Calculated properties

According to r²SCAN+U shifted to the HSE06 gap, Na₃FeSiO₄(BO₃) [P2₁/m] has a direct absorption at 589 nm of 3.4 per μm.
At the r2SCAN level, Ca₂Mg(CO₃)₃ [P31c] (evaluated at temperature T = 300 K) shows a lattice thermal conductivity of 2.8 W/(m K), an isotopically pure lattice thermal conductivity of 2.8 W/(m K), a lattice thermal conductivity in 100 nm grains of 2.4 W/(m K), a lattice thermal diffusivity of 1.2 mm²/s and a heat capacity weighted anharmonic linewidth percent of frequency of 2.5.
At the r²SCAN with HSE06 band edges level, vanadium replacing Cu in SrCuSF [P4/nmm] (at the defect's most favorable μ limit) (remark: further charges may be stable) shows a formation energy with Fermi level at valence band top (charge +2) of 0.70 eV.
At the r2SCAN level, Na2Au2Si [C2/c] shows a field gradient Vzz (Au) of 35.0 ×10²¹ V/m² and a field gradient's asymmetry (Au) of 0.29.
At the r²SCAN+rVV10 with HSE06 band edges level, Pb_Bi in BiO(IO₃) [Pca2₁] (in equilibrium with the competing phases the host would decompose into) (remark: further charges may be stable) shows a formation energy with Fermi level at valence band top (charge +1) of -0.30 eV.
At the r2SCAN level, the Pt-Au-Al compound PtAuAl₂ [P4mm] shows a field gradient Vzz (Pt) of -14.5 ×10²¹ V/m², a field gradient's asymmetry (Pt) of 0.00, a field gradient Vzz (Au) of -17.8 ×10²¹ V/m², a field gradient's asymmetry (Au) of 0.00, a quadrupole coupling size (Au) of 236 MHz and a highest NQR line (Au) of 118 MHz.
According to r²SCAN+U, the europium cobalt fluoride EuCoF₆ [P-1] has a volume of 14.9 Å³ per atom.
According to r2SCAN, the Ca-La-Mg compound Ca₂La₃Mg₂ [Cmmm] has a resistivity times mean free path along worst axis of 39.5 ×10⁻¹⁶ Ω m².